{"formula": "YNb3O6", "sg": "P63/mcm", "xc": "HSE06", "theoretical bandgap [eV]": 2.01}
{"formula": "AlB2-type chromium diboride", "sg": "P6/mmm", "xc": "PBEsol", "magnetic moment per atom [μ_B/atom]": 0.00}
{"formula": "BeB2O4", "sg": "R-3", "case": "(11-20) surface", "xc": "r2SCAN", "γ_surf [J/m2]": 1.33}
{"formula": "CdZn4Be3Se8", "sg": "Cmm2", "xc": "r2SCAN", "density [g/cm³]": 5.05, "decomposition energy (negative if stable) [meV atom⁻¹]": 35, "cohesive energy (E_coh) [eV atom⁻¹]": 3.25}